First-principles data

| formula | symmetry | system | theory | remark | result |
|---|---|---|---|---|---|
| La dopant on the Hf site at the 180° (110) domain wall in orthorhombic Pca2_1 Hf0.5Zr0.5O2 | - | with the tetragonal pattern reversed and the polar layers in register, cations ordered in planes that alternate along c, charge -1, defect at (0, 0, 0) of the non-polar parent's cell, one defect per 74 Å² of wall, wall moving with oxygen crossing the cation plane | HSE06 on r2SCAN+rVV10 geometries | not checked against measurements; depends on the cell's width | pristine-wall migration barrier for the same area of wall 0.283 eV |
| InP | F-43m | In substituting for P at the P-core 60° perfect dislocation, Burgers vector 1/2⟨110⟩, line along ⟨110⟩, glide plane (111), core structure: glide set, with a 5/7 ring and a single period, one defect per 16.7 Å of line | r²SCAN | - | nearest-neighbour distance of In in the bulk, charge state 0 2.74 Å; Löwdin charge of In in the bulk, charge state 0 -0.16 e; Hirshfeld magnetic moment of In in the bulk in charge state 0 0.51 Bohr magnetons; ΔV_rel (bulk, q = 0) 18.3 Å³ |